r²SCAN with HSE06's shift gives amorphous Si<sub>50</sub>Ge<sub>17</sub>Se<sub>33</sub> (remark: a learned potential made the glass; this method failed a lab check: Tauc gap, between like materials) a calculated E<sub>g</sub> (Tauc) of 1.30 eV.

r²SCAN with HSE06's shift gives amorphous As<sub>19</sub>Ga<sub>6</sub>S<sub>75</sub> (remark: a learned potential made the glass) an index of refraction at 1550 nm of 2.331.

DFT-r2SCAN predicts that amorphous 56.5SiO<sub>2</sub>–13Al<sub>2</sub>O<sub>3</sub>–24.9TiO<sub>2</sub>–5.6ZrO<sub>2</sub> (mol%) (remark: a learned potential made the glass) has an ε(0) of 6.89.

r²SCAN+rVV10 predicts that amorphous Ge<sub>31</sub>Te<sub>56</sub>Se<sub>13</sub> (remark: a learned potential made the glass) has a mass density of 5.247 g cm⁻³, a Young's modulus E of 21.2 GPa, a CN_avg of 2.64, a bond length averaged over all bonds of 2.619 angstrom and a formation energy per atom (E<sub>form</sub>) of 0.0127 eV/atom.

r²SCAN with HSE06's shift predicts that amorphous Ge17Se74Te9 (remark: a learned potential made the glass) has an index of refraction at 1550 nm of 2.683.

DFT-r2SCAN gives amorphous Ge<sub>25</sub>Sb<sub>11</sub>Ag<sub>9</sub>Te<sub>55</sub> (remark: a learned potential made the glass) an ε(0) of 34.2.

DFT-r2SCAN gives amorphous La58Nb42 oxide (remark: a learned potential made the glass) an ε(0) of 22.7.

r²SCAN with HSE06's shift predicts that amorphous Ge36Se50S14 (remark: a learned potential made the glass; this method failed a lab check: Tauc gap, between like materials) has a calculated E<sub>g</sub> (Tauc) of 1.68 eV.

r²SCAN with HSE06's shift gives amorphous Hf<sub>0.59</sub>Al<sub>0.41</sub>O<sub>1.373</sub>N<sub>0.281</sub> (remark: a learned potential made the glass) a calculated E<sub>g</sub> (Tauc) of 4.40 eV and an index of refraction at 633 nm of 2.067.

DFT-r2SCAN predicts that amorphous 51.5Al<sub>2</sub>O<sub>3</sub>–28.8GeO<sub>2</sub>–19.7SiO<sub>2</sub> (mol%) (remark: a learned potential made the glass) has an ε(0) of 8.08.

r²SCAN with HSE06's shift predicts that amorphous 74ZnO–26GeO<sub>2</sub> (mol%) (remark: a learned potential made the glass) has an index of refraction at 633 nm of 1.930.

r²SCAN+rVV10 gives amorphous Ti63Hf26Al11 oxide (remark: a learned potential made the glass) a mass density of 5.401 g cm⁻³, a Young's modulus E of 132 GPa, an average cation coordination number of 5.79, a bond length averaged over all bonds of 1.982 angstrom and a formation energy per atom (E<sub>form</sub>) of -3.39 eV/atom.